TlGdSe2 (R-3m); hybrid DFT (HSE06); computed VBM–CBM gap: 1.66 eV
MoGd2O2 (I4/mmm), +2% axial strain in the [001] direction; hybrid DFT (HSE06); computed VBM–CBM gap: 0.00 eV
C8H2Cl4O4 (C2/m), pressure: 1.5 GPa; r²SCAN+D3(BJ); computed VBM–CBM gap: 3.63 eV
Lu3Si (Pm-3m); DFT-LDA; computed VBM–CBM gap: 0.00 eV
GeAs4STe6 (P-3m1), +1.5% (0001) biaxial strain; GLLB-SC; computed VBM–CBM gap: 0.48 eV
Zn2NiRh4Cr (P4/mmm); WC; computed VBM–CBM gap: 0.00 eV
Ge (P43212), +3% biaxial strain in the (100) plane; GFN1-xTB (tight binding); computed VBM–CBM gap: 0.32 eV
ScNaO2 (P63/mmc); TM; computed VBM–CBM gap: 3.97 eV
Sc6S2OSe6 (Imm2); DFT (r2SCAN); computed VBM–CBM gap: 2.63 eV
MoMgCa2O6 (C2/m); PBE0; computed VBM–CBM gap: 4.48 eV
CuCoRu2W4 (Amm2), +1% axial strain in the [001] direction; DFT (PBEsol); computed VBM–CBM gap: 0.00 eV
SnZn3CdO6 (R3m), +4.5% shear, axes [1-100] and [0001]; BEEF-vdW; computed VBM–CBM gap: 0.00 eV
VAgO3 (C2/m); PBE0; computed VBM–CBM gap: 3.64 eV
C2HgN2Se2 (P21/c); mTASK; computed VBM–CBM gap: 3.19 eV
InSbSe (Cm); LAK; computed VBM–CBM gap: 1.45 eV
C2HgN2S2 (Cmce); evGW0@r²SCAN; computed VBM–CBM gap: 3.44 eV